rev-vdW-DF2 predicts that ligand dissociation over Al-terminated RuAl(100) (*Ru(CH3NC(CH3)NCH2) → *Ru + *CH3NC(CH3)NCH2) has a Ru-C bond length in the transition state (breaking bond) of 3.07 angstrom, a magnitude of the TS imaginary frequency with the slab atoms held fixed of 212 cm⁻¹, a net adsorbate charge at the transition state from Bader analysis of -2.92 e and a zero-point vibrational energy correction to the forward reaction barrier of -0.04 eV.